DFT results

## MnRhAs (P-62m)
r²SCAN results
magnetic moment per atom: 0.00 μB per atom

## SrRh4Zn6 (P-6m2)
GGA-PBEsol results
magnetic moment per atom: 0.00 μB per atom

## LaNiPb (P-6m2, #187)
r²SCAN results
magnetic moment per atom: 0.00 μB per atom

## B12Y (Fm-3m, #225)
r²SCAN results
magnetic moment per atom: 0.00 μB per atom